Calculated properties

At the r²SCAN level, a neutral vacancy on the oxygen sublattice (VO) in silver pyrosilicate (Ag6Si2O7) (space group C2/m) (oxygen chemical potential at its upper limit) shows an energy of formation of 2.63 eV.
According to r2SCAN+rVV10, LiTi3S6 (space group P-3m1) has a volume per atom of 17.8 Å^3/atom.
According to r2SCAN+rVV10, K6NaCu7Te7 (space group P6_3/m) has a shear modulus μ of 22 GPa and a Young's modulus E of 54 GPa.
At the r²SCAN level, NiPSe (space group Pbca) shows a formation enthalpy of -0.33 eV per atom.
According to r²SCAN, Ta2Ru4SnGe(10-13) (space group P-3m1) has a specific surface energy of 1.81 J/m2.
At the r²SCAN level, Ti2Cd4N (space group P-3m1) shows a density ρ of 7.81 g/cm³, an energy above the convex hull of competing phases of 1 meV per atom, a cohesive energy of 3.28 eV per atom and a DOS at the Fermi level of 0.37 per eV per atom.
At the HSE06 level, La3SbO7 (space group Cmcm) shows a theoretical minimum direct band gap of 5.05 eV, a density ρ of 6.56 g/cm³ and an energy above the convex hull of competing phases of -60 meV per atom.
At the PET-MAD level, Co3In6Te(310) (space group I4/mmm) shows a non-dissociative CO2 adsorption energy for structures optimised and evaluated with a machine-learning interatomic potential of -0.32 eV.